Calculated properties

- LiCa3Ru2Ga6 in R3m: PBEsol calculated band gap 0.00 eV
- LuScTi2O7 in C2: PBEsol bulk modulus K 137 GPa
- In4AlPAs4 in I-4m2: r2SCAN average volume per atom 26.7 Å3/atom
- Pb2Zn3Se3Te2 in R3m: PBEsol (remark: without LO-TO splitting) ω_max(Γ) 204 cm^-1
- Pt2Pd in I4/mmm: HISS calculated band gap 0.00 eV
- FeCoNi2 in P4/mmm: MEAM (force field) bulk modulus K 199 GPa
- vacancy-ordered double perovskite Cs2HfBr6 in Fm-3m, started as I4/m: PBEsol lowest zone-centre optic mode frequency (negative when imaginary) 29.20 cm^-1, ⟨ε∞⟩ 3.527, mean long-wavelength refractive index 1.878, birefringence n∥ − n⊥ relative to the optic axis 0.000
- Au2Zn in Cmc2_1, in the Au2Al lattice: HSE06 calculated band gap 0.00 eV
- TaMo2Cu6Al3 in Cmmm: HSE06 calculated band gap 0.00 eV
- In6AlSb7 in R3m: r2SCAN D_calc 5.414 g/cm3, ⟨dNN⟩ 2.799 Å, lattice parameter a 4.599 Å, lattice constant c 78.78 Å, average distance from the Sb site to its 4 nearest neighbors 2.816 Å
- MgPbSSe in P4/mmm: r2SCAN enthalpy of formation -0.94 eV/atom
- InAl2P3 in I-4m2, external pressure of 6 GPa: PBEsol average volume per atom 20.6 Å3/atom